Calculations on the ZrAgAl(010) surface (Cmcm, No. 63) (8.0 Å film) with HSE06 (remark: doubtful: it includes the strain energy of another functional's geometry) yield a surface energy σ of 1.39 J/m2.